[HSE06 ΔSCF on r2SCAN+rVV10 geometries] α-cristobalite SiO2(101) with 4.9 single silanols per nm², C atom (in C4H12N, which has no bond to the surface; bonded to 3 H and C; one of 2 alike) of reacted HNEt2 (turned into C4H12N (with H from the slab, with no bond to the surface)), coverage 0.61 per nm² (remark: not checked against measurements; other products may be lower): core-level C 1s binding-energy shift (relative to C bonded to 3 H and C in gaseous HNEt2) = 0.39 eV
[ωB97M-V/SMD//B3LYP-D4] the third transition state in the aqueous cleavage of the Si-N bond of Si(NH2)F2-N(SiH3)2 (a cluster model of silicon nitride) by HF, 3 further explicit waters, etchant at 1 mol/L, associative path; at this point: 3 H transfers: Si-N WBO (bond to leaving group) = 0.55, IAO partial charge of the central Si = 1.88 e, q_IAO(leaving N) = -1.28 e